r²SCAN+rVV10 run on AuBa2Te2F2 [P-4m2] finished: phonon cut-off frequency ν_max = 254 cm⁻¹, ⟨ω_ph⟩ = 124 cm⁻¹, equivalent Debye temperature for the first phonon frequency moment = 238 K, widest gap in the phonon density of states = 27 cm⁻¹, E_ZPE = 23.0 meV per atom, specific heat capacity at constant volume c_V (T = 298 K) = 0.220 J g⁻¹ K⁻¹
r²SCAN run on HoSeF [Pnma] finished: phonon cut-off frequency ν_max = 476 cm⁻¹, ⟨ω_ph⟩ = 182 cm⁻¹, equivalent Debye temperature for the first phonon frequency moment = 349 K, widest gap in the phonon density of states = 34 cm⁻¹, E_ZPE = 33.9 meV per atom, specific heat capacity at constant volume c_V (T = 298 K) = 0.262 J g⁻¹ K⁻¹